alpha-Mn₃O₄, ion: H, by: interstitial, directions: 3
functional: a learned potential (on structures that it relaxed and DFT didn't)
migration barrier for interstitial H in all three directions, by a learned potential: 0.59 eV

Ga₂Ca₃Ge₃O₁₂ garnet, ion: H, by: interstitial, directions: 3
functional: a learned potential (on structures that it relaxed and DFT didn't)
migration barrier for interstitial H in all three directions, by a learned potential: 0.56 eV

HfBaGe₂O₇ in P2₁/c, no. 14, ion: H, by: interstitial, directions: 3
functional: a learned potential (on structures that it relaxed and DFT didn't)
migration barrier for interstitial H in all three directions, by a learned potential: 1.020 eV

Ga₂SrO₄ in I4̄, no. 82, ion: H, by: interstitial, directions: 3
functional: a learned potential (on structures that it relaxed and DFT didn't)
migration barrier for interstitial H in all three directions, by a learned potential: 0.89 eV